DFT results

* clean a-HfO2 surface, reaction BuSH → SBu* + H* (by S-H scission; BuSH = butanethiol), in-plane cell area 1.19 nm², pressure of the gas 10 Pa: transition-state theory on ωB97M-V//r2SCAN+rVV10 (remark: r2SCAN+rVV10 missed its lab check on sticking probabilities; no saddle was found; one patch of a glass that a learned potential made; the product can fall back, so it assumes a further step that takes 1 s) log10(r_net / s⁻¹) per site at 150 °C, competing reactions neglected 4.4, log10(r_net / s⁻¹) per site at 250 °C, competing reactions neglected 4.4, log10(r_net / s⁻¹) per site at 350 °C, competing reactions neglected 3.7, log10(r_net / s⁻¹) per site at 450 °C, competing reactions neglected 1.4
* CHCHC adsorbed on Ru(10-11): rev-vdW-DF2 minimum bond length from adsorbed-species carbon to surface ruthenium 2.11 Å, C-C bond length of the adsorbed species 1.45 Å, d_C–H of the adsorbed species 1.10 Å